Simulation summary

| crystal | system | functional | remark | built-in voltage Vbi (top minus bottom electron barrier, D = 0) [V] |
|---|---|---|---|---|
| shorted Hf0.5Zr0.5O2-based FeCAP (Pca21 phase, (111) orientation) with Ir(111) electrodes | 6 cation planes thick, ordered alloy, fcc Ir strained to fit the film, abrupt single-domain model, polarization counted from cubic fluorite, with 1/2 O added and 1/2 H added for each outermost cation at its top interface | r2SCAN+rVV10 | not checked against measurements; such voltages were far off in lab checks, mostly with the wrong sign | 0.43 |